{"compound": "6R-TaS2", "space_group": "#160", "system": "Mo substituting for Ta (site 1 of 2), 1 of 8 replaced", "method": "r2SCAN+D3(BJ)", "remark": "doubtful: the cells may differ in a second way, such as a distortion that only some of them made, so their differences needn't come from the stated change", "electronic density of states near the Fermi level (within about 0.4 eV) [states/eV per atom]": 0.531}